## a-InZnO (In:Zn = 1:3), O atom (neighbours In at 2.16 Å (which has 5 O), In at 2.21 Å (5 O), In at 2.32 Å (5 O), Zn at 2.48 Å (5 O); 1.65 Å from the defect) at an O vacancy (charge +2; the missing O was bonded to 3 In and 1 Zn; nearest metals In at 2.0 Å, Zn at 2.3 Å, In at 2.4 Å, In at 2.7 Å and In at 3.5 Å), 1 eV broadening applied, energy calibrant: measured ZnO peak
LAK with a full core hole on r2SCAN geometries results
remark: not checked against measurements; a learned potential made the glass; includes a lasting rearrangement of the glass
cross section at the 1st of 3 maxima in the O K-edge NEXAFS spectrum: 0.89 Mb
O K-edge absorption cross section at the 2nd of 3 peaks: 0.77 Mb
σ_abs at the 3rd of 3 O K-edge peaks: 0.71 Mb

## low-density non-crystalline InGaZnO4 (mass density 5.53 g/cm³), O atom (neighbours Ga at 1.86 Å (which has 4 O), In at 2.10 Å (4 O), In at 2.14 Å (5 O)), non-defective cell, melt-quench realization 6, spectrum broadened by 1 eV, photon energies calibrated using the experimental ZnO peak
r2SCAN with half a core hole results
remark: not checked against measurements; a learned potential made the glass
height of the only peak in the O K-edge absorption cross-section: 1.26 Mb

## amorphous In-Ga-Zn oxide (In:Ga:Zn = 2:3:1), O atom (neighbours Ga at 1.87 Å (which has 4 O), In at 2.25 Å (5 O), In at 2.25 Å (5 O), In at 2.41 Å (6 O)), defect-free, quenched sample 5, 1 eV broadening, energy scale calibrated to ZnO's measured peak
LAK with a full core hole on r2SCAN geometries results
remark: not checked against measurements; a learned potential made the glass
cross section at the 1st of 4 maxima in the O K-edge NEXAFS spectrum: 0.87 Mb
O K-edge absorption cross section at the 2nd of 4 peaks: 1.02 Mb
σ_abs at the 3rd of 4 O K-edge peaks: 0.50 Mb
maximum cross-section of the 4th of 4 peaks in the O K-edge absorption spectrum: 0.39 Mb